Computed values

formula	symmetry	theory	lowest optical phonon at the zone centre (negative if imaginary) [cm⁻¹]	mean electronic relative permittivity	long-wavelength refractive index (mean over directions)	birefringence (extraordinary less ordinary index)
MgTe4Zn3	P-43m, cubic	DFT (r2SCAN)	55.76	7.030	2.651	0.000